{"compound": "amorphous SiO2 surface bearing 1.4 free OH groups per square nanometer", "system": "etch step (*O)SiF3 + HF(g) + H2O(g) → *OH + H2O(g) + SiF4(g) (HF breaking the last Si-O back bond, with H2O as the proton's relay; once the site has reacted with 2 HF), at the Si atom initially coordinated to three F at 1.56, 1.57 and 1.58 Å and one O at 1.59 Å, breaking the 1.59 Å bond, 1.45 nm² supercell", "method": "transition-state theory on HSE06-D3(BJ)//r²SCAN+rVV10 with a ωB97M-V cluster correction", "remark": "r2SCAN+rVV10 missed its lab check on barriers; one patch of a glass that a learned potential made; one site of one small amorphous model; the products lie above the transition state; the surface is metastable, as it has a lower form", "log₁₀[k(25 °C)/s⁻¹] for reaction from the adsorbed complex": 3.7, "log₁₀[k(250 °C)/s⁻¹] for reaction from the adsorbed complex": 6.8, "log₁₀[k(600 °C)/s⁻¹] for reaction from the adsorbed complex": 8.5}